Computed values

| Formula | Case | Theory | Remark | ¹¹⁵In hyperfine tensor average (A_xx + A_yy + A_zz)/3 [MHz] | Smallest-magnitude eigenvalue of the In-115 hyperfine matrix [MHz] | ¹¹⁵In A-tensor principal value (middle by absolute value) [MHz] | Strongest principal hyperfine coupling to the indium-115 nucleus [MHz] |
|---|---|---|---|---|---|---|---|
| amorphous indium gallium zinc oxide with an atomic ratio of In:Ga:Zn = 1:3:2 | In atom (neighbours O at 2.05, 2.06, 2.15, 2.20 and 2.33 Å; nearest metal Ga at 3.17 Å; 5.07 Å from the defect) at an O vacancy (charge +1; the missing O was bonded to 2 Ga and 1 Zn; nearest metals Ga at 1.8 Å, Ga at 1.9 Å, Zn at 2.7 Å, Ga at 3.5 Å and Zn at 3.6 Å) | r2SCAN meta-GGA | not checked against measurements; a learned potential made the glass; this method's Ga and In couplings were 30 to 70% too small in two measured radicals; the isotropic part lacks core polarization; this form is never the stable one in HSE06 | 72.8 | 68.4 | 68.9 | 81.1 |
| a-InGaZnO4 (cooling rate 3 K/ps) | In atom (neighbours O at 2.06, 2.15, 2.17, 2.18, 2.42 and 2.50 Å; nearest metal In at 3.11 Å; 3.95 Å from the defect) at an O vacancy (charge +1; the missing O was bonded to 2 In, 1 Ga and 1 Zn; nearest metals Ga at 1.5 Å, Zn at 2.0 Å, In at 2.1 Å, In at 2.6 Å and Zn at 3.3 Å) | LAK on r2SCAN geometries | not checked against measurements; a learned potential made the glass; the isotropic part lacks core polarization; this form is never the stable one in HSE06 | 84.0 | 80.0 | 81.0 | 92.0 |
| amorphous indium gallium zinc oxide with an atomic ratio of In:Ga:Zn = 4:2:3 | In atom (neighbours O at 2.06, 2.17, 2.18 and 2.31 Å; nearest metal Zn at 3.01 Å; 2.12 Å from the defect) with the most spin in its sphere at an O vacancy (charge +1; the missing O was bonded to 3 In and 1 Zn; nearest metals Zn at 2.0 Å, In at 2.1 Å, In at 2.5 Å, In at 3.0 Å and Zn at 3.6 Å) | r2SCAN meta-GGA | not checked against measurements; a learned potential made the glass; it may ionize in a larger cell; this method's Ga and In couplings were 30 to 70% too small in two measured radicals; the isotropic part lacks core polarization; this form is never the stable one in HSE06 | 2397 | 2352 | 2356 | 2484 |
| amorphous In-Ga oxide (In:Ga = 2:1) | In atom (neighbours O at 2.09, 2.10, 2.12, 2.18 and 2.36 Å; nearest metal Ga at 2.89 Å; 5.04 Å from the defect) at an O vacancy (charge +1; the missing O was bonded to 2 In and 1 Ga; nearest metals Ga at 1.9 Å, In at 2.0 Å, In at 2.7 Å, In at 3.3 Å and In at 3.5 Å) | LAK on r2SCAN geometries | not checked against measurements; a learned potential made the glass; it may ionize in a larger cell; the isotropic part lacks core polarization; this form is never the stable one in HSE06 | 154 | 150 | 151 | 161 |
| In-Zn-O in the amorphous phase (In:Zn at. ratio 5:1) | In atom (neighbours O at 2.15, 2.18, 2.19, 2.23, 2.29 and 2.45 Å; nearest metal Zn at 3.09 Å; 4.93 Å from the defect) at an O vacancy (charge +1; the missing O was bonded to 3 In; nearest metals In at 1.8 Å, In at 2.0 Å, In at 2.2 Å, In at 3.6 Å and In at 3.6 Å) | r2SCAN meta-GGA | not checked against measurements; a learned potential made the glass; this method's Ga and In couplings were 30 to 70% too small in two measured radicals; the isotropic part lacks core polarization; this form is never the stable one in HSE06 | 29.9 | 28.3 | 28.5 | 33.0 |
| amorphous In-Ga-Zn oxide (In:Ga:Zn = 2:3:1) | In atom (neighbours O at 2.09, 2.13, 2.14, 2.15 and 2.30 Å; nearest metal Ga at 3.18 Å; 4.09 Å from the defect) at an O vacancy (charge +1; the missing O was bonded to 1 In and 2 Ga; nearest metals Ga at 1.7 Å, In at 2.1 Å, Ga at 2.6 Å, Ga at 2.6 Å and Ga at 3.4 Å) | r2SCAN meta-GGA | not checked against measurements; a learned potential made the glass; this method's Ga and In couplings were 30 to 70% too small in two measured radicals; the isotropic part lacks core polarization; this form is never the stable one in HSE06 | 35.8 | 35.4 | 35.5 | 36.6 |
| amorphous indium gallium zinc oxide with an atomic ratio of In:Ga:Zn = 3:1:2 | In atom (neighbours O at 2.05, 2.13 and 2.18 Å; nearest metal Zn at 2.91 Å; 1.82 Å from the defect) with the most spin in its sphere at an O vacancy (charge +1; the missing O was bonded to 1 In, 2 Ga and 1 Zn; nearest metals In at 1.8 Å, Ga at 2.1 Å, Zn at 2.1 Å, Ga at 2.2 Å and In at 3.8 Å) | r2SCAN meta-GGA | not checked against measurements; a learned potential made the glass; it may ionize in a larger cell; this method's Ga and In couplings were 30 to 70% too small in two measured radicals; the isotropic part lacks core polarization; this form is never the stable one in HSE06 | 5166 | 5087 | 5089 | 5323 |
| In-Ga-O in the amorphous phase (In:Ga at. ratio 1:1) | In atom (neighbours O at 2.02, 2.15, 2.18, 2.18, 2.24 and 2.25 Å; nearest metal In at 3.13 Å; 5.2 Å from the defect) at an O vacancy holding one H (charge 0; as H on metal; the missing O was bonded to 3 Ga; nearest metals Ga at 1.8 Å, In at 2.0 Å, Ga at 2.7 Å, Ga at 3.3 Å and Ga at 3.4 Å) | LAK on r2SCAN geometries | not checked against measurements; a learned potential made the glass; the isotropic part lacks core polarization; this form is never the stable one in HSE06 | 48.7 | 46.3 | 46.4 | 53.5 |
| amorphous In-Ga-Zn oxide (In:Ga:Zn = 1:1:2) | In atom (neighbours O at 2.10, 2.11, 2.14 and 2.18 Å; nearest metal Zn at 2.81 Å; 2.06 Å from the defect) with the most spin in its sphere at an O vacancy (charge +1; the missing O was bonded to 3 In and 1 Zn; nearest metals Zn at 1.9 Å, In at 2.1 Å, In at 2.4 Å, In at 2.7 Å and Zn at 3.6 Å) | r2SCAN meta-GGA | not checked against measurements; a learned potential made the glass; it may ionize in a larger cell; this method's Ga and In couplings were 30 to 70% too small in two measured radicals; the isotropic part lacks core polarization; this form is never the stable one in HSE06 | 3529 | 3466 | 3471 | 3651 |
| In-Zn-O in the amorphous phase (In:Zn at. ratio 2:1) | In atom (neighbours O at 2.09, 2.13 and 2.15 Å; H at 2.02 Å; nearest metal Zn at 2.96 Å; 1.73 Å from the defect) with the most spin in its sphere at an O vacancy holding one H (charge 0; as H on metal; the missing O was bonded to 3 In; nearest metals In at 1.7 Å, Zn at 2.4 Å, In at 2.5 Å, Zn at 2.5 Å and Zn at 3.2 Å) | LAK on r2SCAN geometries | not checked against measurements; a learned potential made the glass; the structure isn't a minimum in HSE06; it may ionize in a larger cell; the isotropic part lacks core polarization; this form is never the stable one in HSE06 | 3583 | 3464 | 3472 | 3813 |
| amorphous indium gallium zinc oxide with an atomic ratio of In:Ga:Zn = 2:1:1 | In atom (neighbours O at 1.99, 2.06, 2.10 and 2.24 Å; nearest metal Ga at 3.15 Å; 2.25 Å from the defect) at an O vacancy (charge +1; the missing O was bonded to 1 In, 1 Ga and 1 Zn; nearest metals Ga at 1.8 Å, In at 2.3 Å, Zn at 2.6 Å, Ga at 3.4 Å and Zn at 3.5 Å) | HSE06 on r2SCAN geometries | not checked against measurements; a learned potential made the glass; it may ionize in a larger cell; this method's Ga and In couplings were 30 to 70% too small in two measured radicals; the isotropic part lacks core polarization; this form is never the stable one in HSE06 | 519 | 491 | 495 | 570 |
| amorphous indium gallium zinc oxide with an atomic ratio of In:Ga:Zn = 2:1:2 | In atom (neighbours O at 2.13, 2.19, 2.22, 2.22, 2.39 and 2.53 Å; nearest metal Zn at 2.92 Å; 4.74 Å from the defect) at interstitial H (charge 0; as H on metal; nearest metals Zn at 1.7 Å, Ga at 2.0 Å, In at 2.9 Å, In at 3.0 Å and Ga at 3.2 Å) | HSE06 on r2SCAN geometries | a learned potential made the glass; the structure isn't a minimum in HSE06; this method's Ga and In couplings were 30 to 70% too small in two measured radicals; the isotropic part lacks core polarization; this form is never the stable one in HSE06 | -42.3 | -38.1 | -44.3 | -44.6 |
| amorphous In-Ga-Zn oxide (In:Ga:Zn = 5:1:6) | In atom (neighbours O at 2.09, 2.24, 2.26, 2.31 and 2.36 Å; nearest metal In at 3.26 Å; 2.0 Å from the defect) with the most spin in its sphere at an O vacancy (charge +1; the missing O was bonded to 2 In and 2 Zn; nearest metals In at 2.0 Å, Zn at 2.0 Å, In at 2.5 Å, Zn at 2.7 Å and Zn at 3.1 Å) | LAK on r2SCAN geometries | not checked against measurements; a learned potential made the glass; it may ionize in a larger cell; the isotropic part lacks core polarization; this form is never the stable one in HSE06 | 2935 | 2882 | 2882 | 3040 |
| In-Ga-O in the amorphous phase (In:Ga at. ratio 1:2) | In atom (neighbours O at 2.04, 2.10, 2.17, 2.26, 2.37 and 2.41 Å; nearest metal Ga at 2.96 Å; 5.94 Å from the defect) at an O vacancy holding one H (charge 0; as H on metal; the missing O was bonded to 2 In and 1 Ga; nearest metals Ga at 1.8 Å, In at 2.2 Å, In at 2.3 Å, Ga at 3.0 Å and Ga at 3.4 Å) | HSE06 on r2SCAN geometries | not checked against measurements; a learned potential made the glass; this method's Ga and In couplings were 30 to 70% too small in two measured radicals; the isotropic part lacks core polarization; this form is never the stable one in HSE06 | 48.9 | 47.6 | 47.7 | 51.4 |
| amorphous indium gallium zinc oxide with an atomic ratio of In:Ga:Zn = 5:1:3 | In atom (neighbours O at 2.09, 2.10, 2.15, 2.15 and 2.27 Å; nearest metal Zn at 3.09 Å; 5.23 Å from the defect) at an O vacancy (charge +1; the missing O was bonded to 3 In and 1 Zn; nearest metals Zn at 1.8 Å, In at 2.2 Å, In at 2.3 Å, In at 2.5 Å and In at 3.6 Å) | LAK on r2SCAN geometries | not checked against measurements; a learned potential made the glass; it may ionize in a larger cell; the isotropic part lacks core polarization; this form is never the stable one in HSE06 | 69.2 | 67.8 | 68.2 | 71.5 |
| amorphous In-Ga-Zn oxide (In:Ga:Zn = 4:1:1) | In atom (neighbours O at 2.13, 2.17, 2.17, 2.22, 2.24 and 2.38 Å; nearest metal Zn at 2.80 Å; 3.72 Å from the defect) at an O vacancy holding one H (charge 0; as H on metal; the missing O was bonded to 3 In and 1 Zn; nearest metals Zn at 1.6 Å, In at 2.1 Å, In at 2.2 Å, In at 3.6 Å and In at 3.6 Å) | r2SCAN meta-GGA | not checked against measurements; a learned potential made the glass; this method's Ga and In couplings were 30 to 70% too small in two measured radicals; the isotropic part lacks core polarization; this form is never the stable one in HSE06 | 66.8 | 64.3 | 64.6 | 71.5 |
| amorphous indium gallium zinc oxide with an atomic ratio of In:Ga:Zn = 3:2:1 | In atom (neighbours O at 2.11, 2.12, 2.12 and 2.18 Å; nearest metal In at 3.17 Å; 3.79 Å from the defect) at an O vacancy holding one H (charge 0; as H on metal; the missing O was bonded to 1 In, 1 Ga and 1 Zn; nearest metals Zn at 1.9 Å, Ga at 1.9 Å, In at 2.2 Å, Ga at 3.3 Å and Ga at 3.8 Å) | HSE06 on r2SCAN geometries | not checked against measurements; a learned potential made the glass; this method's Ga and In couplings were 30 to 70% too small in two measured radicals; the isotropic part lacks core polarization; this form is never the stable one in HSE06 | 1895 | 1838 | 1841 | 2005 |
| amorphous In-Zn oxide (In:Zn = 1:3) | In atom (neighbours O at 2.08, 2.13 and 2.13 Å; nearest metal Zn at 2.78 Å; 2.13 Å from the defect) with the most spin in its sphere at an O vacancy holding one H (charge 0; as H on metal; the missing O was bonded to 2 In and 2 Zn; nearest metals Zn at 2.0 Å, In at 2.1 Å, In at 2.4 Å, Zn at 3.0 Å and Zn at 3.1 Å) | HSE06 on r2SCAN geometries | not checked against measurements; a learned potential made the glass; this method's Ga and In couplings were 30 to 70% too small in two measured radicals; the isotropic part lacks core polarization; this form is never the stable one in HSE06 | 4742 | 4634 | 4640 | 4953 |
| amorphous indium gallium zinc oxide with an atomic ratio of In:Ga:Zn = 2:1:3 | In atom (neighbours O at 2.13, 2.14, 2.18 and 2.20 Å; nearest metal Zn at 3.16 Å; 2.08 Å from the defect) with the most spin in its sphere at an O vacancy (charge +1; the missing O was bonded to 2 In and 2 Zn; nearest metals Zn at 2.0 Å, In at 2.1 Å, In at 2.4 Å, Zn at 2.8 Å and In at 3.4 Å) | HSE06 on r2SCAN geometries | not checked against measurements; a learned potential made the glass; it may ionize in a larger cell; this method's Ga and In couplings were 30 to 70% too small in two measured radicals; the isotropic part lacks core polarization; this form is never the stable one in HSE06 | 4261 | 4194 | 4197 | 4390 |
| amorphous indium gallium zinc oxide with an atomic ratio of In:Ga:Zn = 1:1:4 | In atom (neighbours O at 2.05, 2.10, 2.15, 2.18 and 2.26 Å; nearest metal Zn at 3.06 Å; 5.45 Å from the defect) at an O vacancy (charge +1; the missing O was bonded to 3 Zn; nearest metals Zn at 1.9 Å, Zn at 1.9 Å, Zn at 2.5 Å, Zn at 3.0 Å and Zn at 3.0 Å) | HSE06 on r2SCAN geometries | not checked against measurements; a learned potential made the glass; it may ionize in a larger cell; this method's Ga and In couplings were 30 to 70% too small in two measured radicals; the isotropic part lacks core polarization; this form is never the stable one in HSE06 | 134 | 132 | 132 | 138 |
| In-Zn-O in the amorphous phase (In:Zn at. ratio 1:1) | In atom (neighbours O at 2.09, 2.11, 2.18 and 2.53 Å; nearest metal Zn at 3.16 Å; 2.14 Å from the defect) with the most spin in its sphere at an O vacancy (charge +1; the missing O was bonded to 3 In and 1 Zn; nearest metals In at 2.1 Å, In at 2.5 Å, Zn at 2.6 Å, In at 2.9 Å and Zn at 3.4 Å) | HSE06 on r2SCAN geometries | not checked against measurements; a learned potential made the glass; it may ionize in a larger cell; this method's Ga and In couplings were 30 to 70% too small in two measured radicals; the isotropic part lacks core polarization; this form is never the stable one in HSE06 | 4307 | 4227 | 4232 | 4463 |
| amorphous In-Ga-Zn oxide (In:Ga:Zn = 1:3:6) | In atom (neighbours O at 2.13, 2.13, 2.15, 2.16, 2.23 and 2.27 Å; nearest metal Zn at 3.07 Å; 3.29 Å from the defect) at an O vacancy holding one H (charge 0; as H on metal; the missing O was bonded to 1 Ga and 3 Zn; nearest metals Ga at 1.8 Å, Zn at 2.0 Å, Zn at 2.0 Å, Zn at 2.6 Å and In at 3.3 Å) | HSE06 on r2SCAN geometries | not checked against measurements; a learned potential made the glass; this method's Ga and In couplings were 30 to 70% too small in two measured radicals; the isotropic part lacks core polarization; this form is never the stable one in HSE06 | 39.5 | 37.6 | 37.7 | 43.1 |
| In-Zn-O in the amorphous phase (In:Zn at. ratio 1:2) | In atom (neighbours O at 2.18, 2.21, 2.24 and 2.36 Å; H at 2.04 Å; nearest metal Zn at 2.98 Å; 2.04 Å from the defect) with the most spin in its sphere at an O vacancy holding one H (charge 0; as H on metal; the missing O was bonded to 1 In and 2 Zn; nearest metals Zn at 1.8 Å, Zn at 2.0 Å, In at 2.1 Å, In at 3.2 Å and Zn at 3.3 Å) | LAK on r2SCAN geometries | not checked against measurements; a learned potential made the glass; it may ionize in a larger cell; the isotropic part lacks core polarization; this form is never the stable one in HSE06 | 2312 | 2258 | 2264 | 2414 |
| In-Zn-O in the amorphous phase (In:Zn at. ratio 1:5) | In atom (neighbours O at 2.15, 2.16, 2.22 and 2.23 Å; nearest metal Zn at 2.93 Å; 1.97 Å from the defect) with the most spin in its sphere at an O vacancy (charge +1; the missing O was bonded to 3 In; nearest metals In at 2.0 Å, In at 2.0 Å, In at 2.2 Å, Zn at 3.2 Å and Zn at 3.2 Å) | HSE06 on r2SCAN geometries | not checked against measurements; a learned potential made the glass; it may ionize in a larger cell; this method's Ga and In couplings were 30 to 70% too small in two measured radicals; the isotropic part lacks core polarization; this form is never the stable one in HSE06 | 2534 | 2470 | 2472 | 2661 |